Computed values

Task: estimate the PBEsol+SOC result for Sr₂Li₂CoO₂S₂ (I4/mmm).
Answer: net spin moment 0.2 μ_B/atom

Q: What does AM05 give for defect chalcopyrite MnGa₂S₄?
A: The largest local magnetic moment (spin contribution) is 4.094 μB.